{"compound": "Li2BaGeS4", "space_group": "I-42m", "method": "G0W0 with spin-orbit coupling", "calculated bandgap energy [eV]": 4.06, "experiment": "band gap 3.66 eV (tetragonal)"}